At the RPA@r²SCAN level, BaRbSb (F-43m) shows a formation energy of -0.87 eV/atom.